Computed values

(100)-oriented MgHgSi₂As₄ surface (space group I4̄) | r²SCAN | γ_surf 0.82 J m⁻²
(201̄)-oriented Sr₂AuPb₂ surface (space group C2/m) | r²SCAN | γ_surf 0.45 J m⁻²
(303̄1)-oriented ThFeCo₄ surface (space group P6̄m2) | r²SCAN | γ_surf 1.97 J m⁻²
hexafluoroethane (C₂F₆) (space group C2/m), (021)-oriented surface | r²SCAN+D4 | γ_surf 0.07 J m⁻²
(110)-oriented LaMn₂GeN surface (space group Cmcm) | r²SCAN | γ_surf 1.51 J m⁻²
(111)-oriented CaY₂O₄ surface (space group Fd3̄m) | r²SCAN | γ_surf 1.56 J m⁻²
(103)-oriented CaBe2Ge2-type SrPd₂Sb₂ surface | r²SCAN | γ_surf 0.71 J m⁻²
(110)-oriented CsNaPbO₃ surface (space group C2/c) | r²SCAN+rVV10 | γ_surf 0.51 J m⁻²
SrPd2Ge2 (space group I4/mmm), (105) surface | r²SCAN | γ_surf 0.92 J m⁻²
(101̄1)-oriented Y₂CoRu₃ surface (space group R3̄m) | r²SCAN | γ_surf 1.91 J m⁻²
Heusler LiNi2Ge (space group Fm-3m), (331) surface, no spin | r²SCAN | γ_surf 1.26 J m⁻²
aluminum antimonide (AlSb) (space group F4̄3m), (210)-oriented surface | r²SCAN+rVV10 | γ_surf 0.98 J m⁻²